## amorphous InGaZnO4 (cooled at 3 K/ps), O atom (bonded to 2 In and 2 Ga; 3.59 Å from the defect) at interstitial H (charge -1; as H on metal; nearest metals Ga at 1.7 Å, Zn at 1.9 Å, Ga at 2.4 Å, Ga at 2.6 Å and Ga at 3.2 Å)
DFT (r2SCAN) results
remark: not checked against measurements; a learned potential made the glass; usually not the lowest form at this charge; without the cell's charged background, about 0.2 eV higher per unit of positive charge; with the core hole its sign may differ
initial-state O 1s core-level shift (CLS) from the mean O binding energy in the defect-free film: 0.41 eV
O 1s binding energy shift without final-state effects, relative to the same atom in the absence of the defect: -0.08 eV